Simulation summary

Compound	Case	Functional	Remark	C_Q(¹⁷O) [MHz]
In-Ga-Zn oxide (amorphous, 1:3:6 metal atomic ratio)	O atom (bonded to 2 Ga and 1 Zn; 3.29 Å from the defect) at interstitial H (charge +1; as a hydroxyl; nearest metals Ga at 2.4 Å, Zn at 2.6 Å, Zn at 2.7 Å, Zn at 2.8 Å and Ga at 3.2 Å)	HSE06 on r2SCAN geometries	such values missed their lab check; a learned potential made the glass	5.06